Co2La2Sn (C2/c) | r2SCAN | net spin moment 0.00 μ_B/atom
F11MnSn2 (C2) | r²SCAN+U | effective mass of electrons at an angle of 11° to the crystallographic c axis 1.4 mₑ | conduction-band effective mass 11° off the bc-plane normal 1.6 mₑ | electron effective mass along [010] 2.3 mₑ
GeHLaMg (P4/nmm) | r2SCAN | 400–700 nm absorption cross section per volume of a sphere in water in the small-particle limit 10 μm²/μm³ | 700–1350 nm absorption cross section per volume of a sphere in water in the small-particle limit 2.7 μm²/μm³
Ba3AsBr2 (Immm) | r²SCAN+rVV10 | abs(C_Q) for Br 8.12 MHz | highest zero-field quadrupole resonance frequency of the Br nuclei 4.12 MHz
NbPd2Pt2 (C2/m) | r2SCAN | second-order elastic constant C44 115 GPa | second-order elastic constant C55 76.6 GPa | second-order elastic constant C66 116 GPa | second-order elastic constant C15 27.3 GPa | second-order elastic constant C25 -1.1 GPa | second-order elastic constant C35 -31.5 GPa
Ni12WZn3 (P4/mmm) | r2SCAN | shear modulus μ 93.3 GPa | Young's modulus of elasticity 244 GPa | Poisson's coefficient ν 0.31 | theoretical density 10.1 g cm⁻³ | inverse volume compressibility 209 GPa | universal anisotropy 1.2
AgBa2O6Pt (I4/m) | HSE06 | magnitude of the largest Pt magnetic moment within atomic spheres 0.71 μ_B | magnitude of the largest Ag magnetic moment within atomic spheres 0.46 μ_B | magnitude of the largest O magnetic moment within atomic spheres 0.26 μ_B
Ga4RhY (Pmma) | r2SCAN | per-atom electron population of the occupied Y(4d) states 2.1 | mean energy of the filled yttrium 4d states measured from the Fermi level -3.02 eV | per-atom electron population of the occupied Rh(4d) states 8.3 | mean energy of the filled rhodium 4d states measured from the Fermi level -3.64 eV | per-atom electron population of the occupied Ga(4s) states 1.0 | mean energy of the filled gallium 4s states measured from the Fermi level -7.19 eV
Ag5BiS5 (C2/m) | r2SCAN | V_zz(Bi) -10.3 ×10²¹ V/m² | EFG asymmetry (Bi) 0.89 | abs(C_Q) for Bi 105 MHz | highest zero-field quadrupole resonance frequency of the Bi nuclei 16.4 MHz
Al6Mg2Rh (P-3m1) | r2SCAN | λ at the reflectance dip 570 nm | reflectivity at the dip 62 %
CaLaNi6Pt2B2 (P6/mmm) | r2SCAN | bare plasma frequency ω_pl 3.69 eV | rms electron group velocity at E_F 4.46 ×10⁵ m/s | ρλ 17.0 ×10⁻¹⁶ Ω m² | ω_p,min 3.10 eV | maximum plasma frequency 4.65 eV | electrical resistivity times electron mean free path (ρ·λ) for transport along the best axis 11.4 ×10⁻¹⁶ Ω m²
K5O12Pu3 (P-62m) | r²SCAN+U | Fermi-level DOS projected onto Pu 6d orbitals (per eV per Pu atom) 0.007 | Fermi-level DOS projected onto Pu 5f orbitals (per eV per Pu atom) 0.15 | Fermi-level DOS projected onto O 2p orbitals (per eV per O atom) 0.030
C14H12Br2S3 (P21212) | r²SCAN + SOC | spin splitting ΔE_VB 0.00 meV | SOC-induced conduction-band spin splitting 0.00 meV
AgF5Li (I-4) | r2SCAN | average Bader charge of Li 0.92 e | average Bader charge of Ag 1.84 e | average Bader charge of F -0.55 e
Au4Bi3Ge2 (P-1) | r2SCAN | unscreened Drude ħω_p 5.52 eV | minimum unscreened plasma energy over polarizations 4.99 eV | energy of the lowest plasmon mode 11.25 eV | plasmonic figure of merit −ε′/ε″ at 633 nm 0.58 | solar energy absorption of an opaque layer 27 % | visible light transmittance of a 10 nm film 14 %
Cl6LiNpRb2 (C2/m) | r²SCAN+U | shortest Li–Cl bond length 2.57 angstrom | shortest Np–Cl bond length 2.74 angstrom | shortest Rb–Cl bond length 3.31 angstrom